{"formula": "C18H18FNO", "sg": "P-1", "xc": "r2SCAN+rVV10", "closest H–N contact distance [Å]": 1.01, "closest C–H contact distance [Å]": 1.08, "closest C–F contact distance [Å]": 1.36, "C–C nearest-neighbor distance [Å]": 1.38, "closest C–N contact distance [Å]": 1.39, "closest C–O contact distance [Å]": 1.42}
{"formula": "GeTe", "sg": "No. 156", "xc": "r2SCAN+rVV10", "closest Ge–Te contact distance [Å]": 2.75}
{"formula": "FeScF6", "sg": "Fm-3m", "xc": "r2SCAN+U", "closest Fe–F contact distance [Å]": 1.93, "closest Sc–F contact distance [Å]": 2.01}
{"formula": "LaCoRuB2", "sg": "I-4m2", "xc": "r2SCAN meta-GGA", "closest Co–B contact distance [Å]": 2.05, "closest Ru–B contact distance [Å]": 2.05, "closest La–Co contact distance [Å]": 3.17}
{"formula": "calcium tin germanide CaSnGe", "sg": "No. 156", "xc": "r2SCAN meta-GGA", "closest Sn–Ge contact distance [Å]": 2.72, "closest Ca–Ge contact distance [Å]": 2.99}
{"formula": "rubidium silver manganese chloride RbAgMnCl₆", "sg": "No. 5", "xc": "r2SCAN+U+rVV10", "closest Mn–Cl contact distance [Å]": 2.27, "closest Ag–Cl contact distance [Å]": 2.43, "closest Rb–Cl contact distance [Å]": 3.20}
{"formula": "InGaSb2", "sg": "I-42d", "xc": "r2SCAN+rVV10", "closest Ga–Sb contact distance [Å]": 2.65, "closest In–Sb contact distance [Å]": 2.82}
{"formula": "intermetallic LaCu", "sg": "No. 63", "xc": "r2SCAN meta-GGA", "Cu–Cu nearest-neighbor distance [Å]": 2.65, "closest La–Cu contact distance [Å]": 2.97}
{"formula": "intermetallic Y₆MgAl₃", "sg": "No. 11", "xc": "r2SCAN meta-GGA", "closest Y–Al contact distance [Å]": 3.04, "closest Y–Mg contact distance [Å]": 3.13, "Y–Y nearest-neighbor distance [Å]": 3.14}
{"formula": "vanadium manganese silicide V₂MnSi₆", "sg": "No. 21", "xc": "r2SCAN meta-GGA", "closest V–Si contact distance [Å]": 2.45, "Si–Si nearest-neighbor distance [Å]": 2.46, "closest Mn–Si contact distance [Å]": 2.47}
{"formula": "Gd2H2IBr3", "sg": "P3m1", "xc": "r2SCAN+rVV10", "closest Gd–H contact distance [Å]": 2.25, "closest Gd–Br contact distance [Å]": 2.95, "closest H–I contact distance [Å]": 3.10}
{"formula": "SrBr₂·6H₂O", "sg": "No. 150", "xc": "r2SCAN+rVV10", "closest O–H contact distance [Å]": 0.97, "closest H–Br contact distance [Å]": 2.37, "closest Sr–O contact distance [Å]": 2.55}
{"formula": "intermetallic Ag₄In₂Ga", "sg": "No. 156", "xc": "r2SCAN meta-GGA", "closest Ag–Ga contact distance [Å]": 2.74, "Ag–Ag nearest-neighbor distance [Å]": 2.88, "closest Ag–In contact distance [Å]": 2.97}
{"formula": "CsVSe2S", "sg": "P-1", "xc": "r2SCAN+rVV10", "closest V–S contact distance [Å]": 2.21, "closest V–Se contact distance [Å]": 2.33, "Se–Se nearest-neighbor distance [Å]": 2.46, "closest Cs–S contact distance [Å]": 3.41}
{"formula": "rubidium indium hafnium chloride RbInHfCl₆", "sg": "No. 163", "xc": "r2SCAN+rVV10", "closest Hf–Cl contact distance [Å]": 2.46, "closest In–Cl contact distance [Å]": 3.16, "closest Rb–Cl contact distance [Å]": 3.28}
{"formula": "intermetallic Ti₄FeNi", "sg": "No. 216", "xc": "r2SCAN meta-GGA", "closest Ti–Ni contact distance [Å]": 2.44, "closest Ti–Fe contact distance [Å]": 2.58}
{"formula": "Sc₆Ge₂SbS₃", "sg": "No. 12", "xc": "r2SCAN meta-GGA", "closest Sc–S contact distance [Å]": 2.63, "closest Sc–Ge contact distance [Å]": 2.69, "closest Sc–Sb contact distance [Å]": 2.82}
{"formula": "Cs₂CeBr₄Cl₂", "sg": "No. 12", "xc": "r2SCAN+rVV10", "closest Ce–Cl contact distance [Å]": 2.61, "closest Ce–Br contact distance [Å]": 2.78, "closest Cs–Cl contact distance [Å]": 3.70}
{"formula": "Mn₃FeCr₂(PO₄)₆", "sg": "No. 1", "xc": "r2SCAN+U", "closest P–O contact distance [Å]": 1.49, "closest Mn–O contact distance [Å]": 1.86, "closest Fe–O contact distance [Å]": 1.87, "closest Cr–O contact distance [Å]": 1.98}
{"formula": "intermetallic Hf₄NbAl₃", "sg": "No. 123", "xc": "r2SCAN meta-GGA", "closest Hf–Al contact distance [Å]": 2.90, "closest Hf–Nb contact distance [Å]": 2.90}
{"formula": "K2TiSi6O15", "sg": "P21", "xc": "r2SCAN meta-GGA", "closest Si–O contact distance [Å]": 1.58, "closest Ti–O contact distance [Å]": 1.91, "closest K–O contact distance [Å]": 2.66}
{"formula": "CdIn2F8", "sg": "C2/m", "xc": "r2SCAN meta-GGA", "closest In–F contact distance [Å]": 2.03, "closest Cd–F contact distance [Å]": 2.12}
{"formula": "Ba3MnMo2O9", "sg": "C2", "xc": "r2SCAN+U", "closest Mo–O contact distance [Å]": 1.87, "closest Mn–O contact distance [Å]": 2.13, "closest Ba–O contact distance [Å]": 2.82}
{"formula": "sodium titanium iodide NaTi₂I₆", "sg": "No. 5", "xc": "r2SCAN+U+rVV10", "closest Ti–I contact distance [Å]": 2.82, "closest Na–I contact distance [Å]": 3.15}